## hexagonal-diamond Ge (space group P63/mmc), (11-20) surface, 8.0 Å film, hydrogen-capped
PBEsol results
surface energy γ relative to the bulk crystal and gas-phase H2: 0.371 J/m2

## silicon, (111) slab, H-passivated thin film, t = 12.5 Å
PET-OMat-S (machine-learned potential) results
surface energy γ relative to the bulk crystal and gas-phase H2: 0.065 J/m2